First-principles data

At the HLE17 level, YTaN₂O in P4mm, no. 99 (pressurized to 10 GPa) shows a harmonic mean of the directional hole effective masses of 0.478 m0. At the r2SCAN level, K₂CuC₂O₆ in Fdd2, no. 43 (remark: doubtful) shows a harmonic mean of the directional hole effective masses of 6.127 m0. According to mBEEF, LiHg₂InSe₂S₂ in P4̄, no. 81 ((001) biaxial strain, ε = +2%) has a harmonic mean of the directional hole effective masses of 0.398 m0. At the HSE06 level, MgAlInHfO₆ in R3, no. 146 (remark: doubtful) shows a harmonic mean of the directional hole effective masses of 3.424 m0. According to BEEF-vdW, RuO4 in C2/c (+1% biaxial strain in the (001) plane) (remark: doubtful) has a harmonic mean of the directional hole effective masses of 5.545 m0. At the r2SCAN level, K3NaCl8F4 in I4/mmm shows a harmonic mean of the directional hole effective masses of 2.016 m0. At the MGGAC level, C3H12AlN in R3m (at 1 GPa) (remark: doubtful) shows a harmonic mean of the directional hole effective masses of 2.896 m0. At the r²SCAN+D3(BJ)-ATM level, C₆H₄F₄Br₂P₂ in P1̄, no. 2 shows a harmonic mean of the directional hole effective masses of 2.535 m0. At the TASK level, Sr₂MgSe₃ in P3̄m1, no. 164 (fixed Sr₂MgS₃ cell) shows a harmonic mean of the directional hole effective masses of 0.468 m0. At the PBEsol level, Fr₂NiF₆ in Fm3̄m, no. 225 ((001) biaxial strain, ε = +1.5%) shows a harmonic mean of the directional hole effective masses of 3.205 m0, an elastic strain energy of 0.283 meV per atom and an average in-plane stress (tensile positive) of 0.403 GPa. At the TASK level, LiSe in Cmce, no. 64 shows a harmonic mean of the directional hole effective masses of 0.653 m0. According to PBEsol, ZnCdTe2 in P-4m2 (-3% uniaxial strain along [110]) has a harmonic mean of the directional hole effective masses of 0.155 m0, an elastic strain energy of 2.773 meV per atom and an applied uniaxial stress (σ > 0 for tension) of -0.885 GPa. According to GLLB-SC, GeSb₄S₇ in P3̄m1, no. 164 has a harmonic mean of the directional hole effective masses of 0.587 m0. At the AK13 level, Mg2ZnHgTe4 in Aem2 shows a harmonic mean of the directional hole effective masses of 0.456 m0. According to r2SCAN, wolframite InNbO₄ ((001) biaxial strain, ε = -1%) (remark: doubtful) has a harmonic mean of the directional hole effective masses of 1.963 m0. At the LDA level, Cs2MnF4 in Fmmm (remark: doubtful) shows a harmonic mean of the directional hole effective masses of 7.782 m0. At the r²SCAN+D3(BJ)-ATM level, C₉H₇N₅ in P1̄, no. 2 shows a harmonic mean of the directional hole effective masses of 2.878 m0. At the rev-vdW-DF2 level, ScSbTe₃ in Cmc2₁, no. 36 shows a harmonic mean of the directional hole effective masses of 0.268 m0. According to PBEsol, Ba2PbWO6 in C2/m (remark: doubtful) has a harmonic mean of the directional hole effective masses of 0.435 m0. According to r²SCAN+D3(BJ), C₈H₈OS₂ in P1̄, no. 2 has a harmonic mean of the directional hole effective masses of 4.538 m0. According to r²SCAN+D3(BJ), C₄H₁₀N₂O₄ in Pccn, no. 56 ((010) biaxial strain, ε = -1%) (remark: doubtful) has a harmonic mean of the directional hole effective masses of 6.400 m0. According to HSE06, CsTaCl₆ in F4̄3m, no. 216 (remark: doubtful) has a harmonic mean of the directional hole effective masses of 2.880 m0. At the LDA level, NaIF6 in R-3m shows a harmonic mean of the directional hole effective masses of 3.159 m0. According to MGGAC, Ba2ZnO3 in Immm (remark: doubtful) has a harmonic mean of the directional hole effective masses of 1.704 m0.